{"compound": "atomic Cl adsorbed on Si-terminated TaSi2(10-12) precovered with 11.8 Si per nm²", "system": "1.53 nm² surface supercell", "method": "rev-vdW-DF2", "nearest surface Si distance from adsorbate Cl [Å]": 2.09}
{"compound": "atomic Cl adsorbed on Si-terminated CoSi2(111) precovered with 3.4 acac per nm²", "system": "1.49 nm² cell, acac: acetylacetonate", "method": "rev-vdW-DF2", "remark": "the surface itself rearranges; the layer has a lower arrangement that the search missed", "nearest surface Si distance from adsorbate Cl [Å]": 2.20}